2H-molybdenum(IV) sulfide (P6_3/mmc, hexagonal), neutral V_Mo, S-rich chemical potentials, 24 atoms per supercell, biaxial ε_∥ = +1.5% in (0001); PBE+D3(BJ); formation enthalpy 3.89 eV
CsNa2BO3 (Pmmn, orthorhombic), (100) slab, film thickness 8.8 Å; PBE+D3(BJ); ionization potential (IP) 3.97 eV